| compound | symmetry | system | observed | functional | remark | result |
|---|---|---|---|---|---|---|
| Ce6IrO12 | R-3, #148 | - | - | PBEsol | - | volume per atom 14 A^3/atom |
| InGa6P7 | R3m, #160 | +1% biaxial strain in the (0001) plane | - | r²SCAN+rVV10 | - | volume per atom 21 A^3/atom |
| Sn2Nb2O7 | C2/m | - | - | LDA | doubtful: it includes the strain energy of another functional's geometry | formation energy from the elements -2.4 eV/atom |
| NiAl | Amm2, #38 | - | NiAl (CsCl structure, Pm-3m): band gap = 0 eV (metallic, no gap) | HSE06 | - | calculated energy band gap 0.0 eV |